Simulation summary

Within BEEF-vdW, BaSrBiF2 [I4mm, tetragonal] is found to have a density of electronic states g(E) within roughly 0.4 eV on either side of the Fermi level of 0.181 states/eV per atom.